Calculated properties

Within r2SCAN, tetragonal Hf5Pt3 (P-4m2) is found to have a lowest q = 0 optical phonon frequency ν_opt (minus sign if imaginary) of 61.66 1/cm.

Within MS0, orthorhombic GeSiW (Cmmm) is found to have an E_f of -0.05 eV per atom.

tetragonal iridium dioxide (P4_2/mnm) (+1% uniaxial strain along [110]) was studied in PBEsol, where its electron-phonon coupling strength λ equals 0.157 and its electron MFP at 300 K equals 15.96 nm.

monoclinic Au2BaSe2SiTe2 (C2) was studied in HSE12s, where its atomic volume equals 31.1 A^3/atom.

hexagonal AlIrLa (P-62m) was studied in PBEsol, where its ρ(300 K) equals 86.1 μΩ cm.

tetragonal CdN2Si (I-42d) (at 2 GPa) was studied in PBEsol, where its atomic volume equals 11.6 A^3/atom.

Within optPBE-vdW, tetragonal PbSb4SnZn2 (I-4) (at 3 GPa) is found to have an atomic volume of 31.7 A^3/atom.

hexagonal RhSiTi (P6_3/mmc) was studied in OFR2, where its E_f equals -0.86 eV per atom.

cubic NbTa4Ti (F-43m) was studied in PBEsol, where its atomic volume equals 18.4 A^3/atom.

orthorhombic BaS4Sc4Se4Sr (C222) was studied in r2SCAN, where its atomic volume equals 29.1 A^3/atom.

Within rVV10, β-gallium(II) selenide (-1.5% uniaxial strain along [1-100]) is found to have a lowest q = 0 optical phonon frequency ν_opt (minus sign if imaginary) of 17.18 1/cm.

orthorhombic Cs2HIRb2Te (Imm2) was studied in rev-vdW-DF2, where its electron effective mass equals 0.42 mₑ.

Within HSE06+BSE, orthorhombic Hf2N2S (Immm) is found to have an Eb (lowest direct exciton) of 0.240 eV, a spectral position of the lowest-energy bright exciton of 2.937 eV and a refractive index at λ = 589 nm from the Bethe–Salpeter equation of 2.857.

trigonal N3TaTi2 (P31m) was studied in PBEsol, where its density of electronic states g(E) within roughly 0.4 eV on either side of the Fermi level equals 0.680 states/eV per atom.

rhombohedral ordered Mg0.5Hg0.5S (R3m) (on the lattice of MgCdS2) was studied in HSE12, where its theoretical electronic band gap equals 2.05 eV.

hexagonal ordered WSe1.5Te0.5 (P-6m2) was studied in TPSSh, where its theoretical direct gap Eg,dir equals 1.133 eV.

Ca2TeH2 (I4/mmm) was studied in r2SCAN, where its atomic volume equals 19.0 A^3/atom.

BSe (P-3m1) was studied in HSE06 (remark: doubtful: it includes the strain energy of another functional's geometry), where its relative energy vs. the R-3m polymorph equals 0.13 meV atom⁻¹.

monoclinic FeRbTe2 (C2/c) was studied in PBEsol, where its E_f equals -0.43 eV per atom.

triclinic Bi4MgO8 (P-1) was studied in PBEsol (remark: without LO-TO splitting), where its ω_max(Γ) equals 526 1/cm.

cubic GeSc2Se4 (Fd-3m) was studied in r2SCAN, where its E_f equals -1.41 eV per atom.

Within PBEsol, cubic AlCoFeV (F-43m) is found to have an E_f of -0.42 eV per atom.

Within PBEsol, trigonal BiGa2P (P3m1) is found to have a lowest q = 0 optical phonon frequency ν_opt (minus sign if imaginary) of 32.88 1/cm.

hexagonal In2Mg6Ru (P-62m) was studied in r2SCAN, where its ρ_calc equals 4.216 g/cm^3, its mean NN distance equals 2.815 Å, its a-axis lattice constant equals 8.121 Å, its lattice parameter c equals 3.286 Å and its average distance from the Ru site to its 11 nearest neighbors equals 2.829 Å.

Within BLYP, hexagonal Cd2CoSn (P6_3/mmc) is found to have a density of electronic states g(E) within roughly 0.2 eV on either side of the Fermi level of 0.348 states/eV per atom.

cubic Cu3W (Pm-3m) was studied in SCAN, where its atomic volume equals 12.7 A^3/atom.

Within r2SCAN+rVV10, orthorhombic B8MnW3 (Fmmm) (remark: not the ground state) is found to have a density of electronic states g(E) within roughly 0.4 eV on either side of the Fermi level of 0.368 states/eV per atom, an electron spin polarization in an energy window around EF of 9.48 % and a max. atomic spin moment ms of 3.687 μ_B.

Within r2SCAN, rhombohedral AgSn2 (R-3m) is found to have a theoretical electronic band gap of 0.00 eV.

Within evGW0@r2SCAN, tetragonal Ca2LiPSe (P4/mmm) (-4.5% biaxial strain in the (001) plane, other dimensions held) is found to have a theoretical electronic band gap of 2.85 eV.

Within HSEsol, orthorhombic AgAlCu (Fmmm) is found to have an atomic volume of 15.2 A^3/atom.

Within LDA, WV3S8 (P-6m2) is found to have a net magnetization of 0.03 μB per atom.

Hg2OTe (I-42d) was studied in r2SCAN, where its E_f equals -0.16 eV per atom.